First-principles data

[PET-MAD, on structures that it relaxed and DFT didn't] monoclinic Sc3ZrO (Cm), (100) facet (remark: on the Sc3Zr side of (100), next to Sc and Zr): energy of NH3's fragments side by side by a learned potential, which relaxed the structures = -2.91 eV
[PET-MAD, on structures that it relaxed and DFT didn't] orthorhombic MnCo5Al6 (Cmmm), (100) facet (remark: on (100), N next to Al and Mn, H to Co and Mn): energy of NH3's fragments side by side by a learned potential, which relaxed the structures = -1.68 eV